| Formula | Space group | Theory | Remark | Energy of mixing from Zr and Al in the Fm-3m structure [meV/atom] |
|---|---|---|---|---|
| ZrAl | P4/mmm | LDA | doubtful: it includes the strain energy of another functional's geometry | -478.6 |